formula & symmetry & case & theory & result \\
\hline
InGa$_2$Te$_3$ & C2/m & Cd$_{\mathrm{In}}$ & the study of a defect (r2SCAN+rVV10, against HSE06's band edges) & ΔE$_f$ of the defect at midgap under optimal growth conditions for its formation 0.41 eV \\
antimony trioxide (Sb$_2$O$_3$) & Pccn & Ni$_{\mathrm{i}}$ & the study of a defect (r2SCAN, against HSE06's band edges) & ΔE$_f$ of the defect at midgap under optimal growth conditions for its formation 1.64 eV; formation energy of interstitial Ni at mid-gap, referenced to elemental Ni 1.34 eV \\
scheelite-type hafnium germanate & - & Ru$_{\mathrm{i}}$ & the study of a defect (r2SCAN, against HSE06's band edges) & ΔE$_f$ of the defect at midgap under optimal growth conditions for its formation 5.38 eV; formation energy of interstitial Ru at mid-gap, referenced to elemental Ru 5.38 eV \\
BaNb$_2$O$_4$ & Pbcm & H$_{\mathrm{i}}$ & the study of a defect (r2SCAN, against HSE06's band edges) & ΔE$_f$ of the defect at midgap under optimal growth conditions for its formation 0.68 eV \\
KCu2BS3 & Pnma & P on S's site & the study of a defect (r2SCAN, against HSE06's band edges) & ΔE$_f$ of the defect at midgap under optimal growth conditions for its formation 1.17 eV \\
CdInAlGeP4 & I-4 & Si on Al's site & the study of a defect (r2SCAN, against HSE06's band edges, with one trapped carrier's self-interaction removed) & ΔE$_f$ of the defect at midgap under optimal growth conditions for its formation 0.35 eV \\
MoSeI & F-43m & interstitial H & the study of a defect (r2SCAN+rVV10, against HSE06's band edges) & ΔE$_f$ of the defect at midgap under optimal growth conditions for its formation 2.00 eV \\
ZnBe2S3 & Cmc21 & P on S's site & the study of a defect (r2SCAN+rVV10, against HSE06's band edges, with one trapped carrier's self-interaction removed) & ΔE$_f$ of the defect at midgap under optimal growth conditions for its formation 0.51 eV \\
SrCaPI & R3m & Si on P's site & the study of a defect (r2SCAN, against HSE06's band edges) & ΔE$_f$ of the defect at midgap under optimal growth conditions for its formation 1.14 eV \\
AgCuBeSiTe$_4$ & P2 & H$_{\mathrm{i}}$ & the study of a defect (r2SCAN, against HSE06's band edges) & ΔE$_f$ of the defect at midgap under optimal growth conditions for its formation 1.60 eV \\
Be$_3$Ge$_2$SiAs$_6$ & I$\bar{4}$2d & H$_{\mathrm{i}}$ & the study of a defect (r2SCAN+rVV10, against HSE06's band edges) & ΔE$_f$ of the defect at midgap under optimal growth conditions for its formation 2.13 eV \\
NaLi3Cd2In4S10 & P21 & Ca on In's site & the study of a defect (r2SCAN+rVV10, against HSE06's band edges, with one trapped carrier's self-interaction removed) & ΔE$_f$ of the defect at midgap under optimal growth conditions for its formation 1.33 eV \\